{"compound": "tetragonal ordered Sn₀.₁₂₅Ge₀.₂₅Si₀.₆₂₅", "space_group": "#111", "system": "+1% uniaxial strain parallel to [001]", "method": "GFN1-xTB (tight binding)", "volume [Å³/atom]": 23.7}